First-principles data

Crystal, Symmetry, System, Method, Remark, Highest zone-center phonon [cm-1]
HgZn2SeTe2, "P3m1, trigonal", "biaxial ε∥ = +1.5%, (10-10) plane", PBEsol, without LO-TO splitting, 207
hexagonal sodium antimonide, "P63/mmc, hexagonal", "biaxial ε∥ = -0.8%, (0001) plane", RPBE, without LO-TO splitting, 195